{"compound": "wurtzite AlN with In on 8.33% of the cation sites", "system": "(0001) film at +3% biaxial strain, one quasi-random Al44In4N48 cell", "method": "r2SCAN+rVV10", "mean Bader charge of Al [e]": 2.49, "mean Bader charge of In [e]": 1.56, "mean Bader charge of N [e]": -2.42}
{"compound": "TiN(111), with a full layer of O in the places of the next N, and H on one O in three, carrying the product of Mo(CO)6 → Mo(CO)5* + CO", "system": "reaction Mo(CO)5* + H2 → Mo(CO)5(H2) (which leaves the surface), 0.93 nm² cell, gas at 10 Pa", "method": "transition-state theory on optB88-vdW//r2SCAN+rVV10", "remark": "not checked against measurements; a structure isn't fully relaxed; the precursor's own reaction is doubtful", "log10 of the net rate per site in s⁻¹, ignoring competing reactions (150 °C)": -5.4, "log10 of the net rate per site in s⁻¹, ignoring competing reactions (250 °C)": -3.6, "log10 of the net rate per site in s⁻¹, ignoring competing reactions (350 °C)": -2.4, "log10 of the net rate per site in s⁻¹, ignoring competing reactions (450 °C)": -1.5}
{"compound": "w-AlN:Sc with Sc at 33.3% of cation sites, located in every other (0001) cation plane", "system": "stress-free, Al32Sc16N48 cell, single domain", "method": "PBEsol", "elastic constant C11 [GPa]": 295, "elastic constant C12 [GPa]": 135, "elastic constant C13 [GPa]": 130, "elastic constant C33 [GPa]": 214, "elastic constant C44 [GPa]": 85}
{"compound": "reaction Co(tmeda)Cl2* + SiI3* → Co(tmeda)Cl* + SiClI3* on Co/Si-terminated CoSi(100)", "system": "tmeda: tetramethylethylenediamine", "method": "harmonic transition-state theory on r2SCAN+rVV10//rev-vdW-DF2", "remark": "the same calculation in rev-vdW-DF2 missed its lab check on barriers; the energy of spin polarization is rev-vdW-DF2's; close to its periodic image, so may depend on the cell's size; may be too high, as its change with spin is borrowed; the barrier may be too low, as DFT didn't follow the whole path; the barrier may be far too high, as the path may not begin at the reactant's lowest pose; the slab's lower magnetic state isn't used", "log10 of the forward rate constant in s⁻¹ (200 °C, per site at unit coverages)": -8.7, "log10 of the forward rate constant in s⁻¹ (300 °C, per site at unit coverages)": -4.8, "log10 of the forward rate constant in s⁻¹ (400 °C, per site at unit coverages)": -2.0}
{"compound": "polar orthorhombic (Pca21) ZrO2 with Ge on 6.25% of the cation sites", "system": "stress-free, one quasi-random Zr30Ge2O64 cell, single domain, axis 1 the long one and 3 along the polarization as counted from fluorite", "method": "r²SCAN", "remark": "not checked against measurements", "piezoelectric constant e33 [C/m²]": -1.75, "piezoelectric constant e31 [C/m²]": -2.51, "piezoelectric constant e32 [C/m²]": -2.06, "piezoelectric constant e15 [C/m²]": -0.46, "piezoelectric constant e24 [C/m²]": 1.06}
{"compound": "S substitutional for Si at the C11b WSi2 (211) twin boundary", "system": "substituting on the most compressed Si site, one solute atom per 0.85 nm²", "method": "r²SCAN", "remark": "not checked against measurements", "segregation energy from a substitutional site in bulk WSi2 (negative if bound) [eV]": -1.05}
{"compound": "bare (010) surface of NiSi (space group Pnma, b < a and b < c)", "system": "O atom (bonded to N, and to Si of the surface) of intact adsorbed Co(CO)3(NO), coverage 0.89 per nm²", "method": "PBEsol ΔSCF on r2SCAN+rVV10 geometries", "remark": "its lab check passed, but had no case like this; the thin slab distorts; the surface is metastable, as it has a lower form; partly dissociated, with a bond stretched by over 18%; a bond of the surface opens", "core-level O 1s binding energy (from the Fermi level, calibrated to one measured line) [eV]": 531.25}
{"compound": "reaction Ru(acac)* + O* → Ru(CH3C(O)CHC(CH2)O)* + OH* on Ru(10-11)", "system": "acac: acetylacetonate", "method": "harmonic transition-state theory on optB88-vdW//rev-vdW-DF2", "remark": "the same calculation in rev-vdW-DF2 missed its lab check on barriers; the barrier may be too low, as DFT didn't follow the whole path", "log10 of the backward rate constant in s⁻¹ (300 °C, per site at unit coverages)": 5.4}
{"compound": "*SiH2N(CH3)2 → *N(CH3)2 + *SiH2 on the Si-terminated (111) facet of C54-TiSi2", "method": "RPBE//rev-vdW-DF2", "remark": "not checked against measurements", "reaction energy (each species adsorbed separately) [eV]": 0.37}
{"compound": "reaction Al(EtCp)(CH3)2* → Al(CH3)2* + (EtCp)* on Al/Ni-terminated NiAl(110)", "method": "r2SCAN+rVV10//rev-vdW-DF2", "remark": "this method puts whole depositions too far uphill", "reaction energy (each species adsorbed separately) [eV]": -0.30}
{"compound": "gas-phase reaction TiF4(OMe2) → TiF4 + Me2O", "method": "a collision-limit estimate on ωB97M-V//PBE0-D3(BJ)", "remark": "not checked against measurements", "log10 of an upper bound on the high-pressure rate constant in s⁻¹ (200 °C)": 10.7, "log10 of an upper bound on the high-pressure rate constant in s⁻¹ (300 °C)": 11.8, "log10 of an upper bound on the high-pressure rate constant in s⁻¹ (400 °C)": 12.6}
{"compound": "the gas-phase dissociative ionization e⁻ + SiMe3(CH2Ph) → SiMe3⁺ + CH2Ph + 2 e⁻", "method": "ωB97M-V//ωB97X-D3(BJ)", "remark": "not checked against measurements", "thermochemical threshold energy at 0 K [eV]": 9.59}